Calculated properties

Crystal	Case	Functional	Remark	net growth per cycle (GPC) of Ru at 200 °C [atoms/nm²]
ABC thermal ALD cycle for Ru on Ru(10-15) (A = Ru(tmm)(CO)<sub>3</sub>, B = O<sub>3</sub>, C = H<sub>2</sub>)	doses: 10 Pa for 2 s then 100 Pa for 10 s then 100 Pa for 10 s, with 5 s purges, tmm: trimethylenemethane	a mean-field microkinetic model on RPBE//rev-vdW-DF2 (worse than guessing on published processes)	this model missed its lab check; every site acts as a step edge in the model; the precursor already loosens a ligand as it lands; the model has no sink for the precursor's carbon, so any that stays limits growth; self-limited growth	4.9